{"compound": "Ni2In-type GeMnNi", "method": "RPBE", "average DOS within approximately ±0.2 eV of the Fermi level [states/eV per atom]": 0.720, "spin polarization near the Fermi level [%]": -22.46, "maximum local spin moment [μ_B]": 2.998}
{"compound": "orthorhombic AlB5N6", "space_group": "Amm2, no. 38", "method": "revPBE", "remark": "doubtful", "hole eff. mass (directional harmonic avg.) [m_e]": 1.169}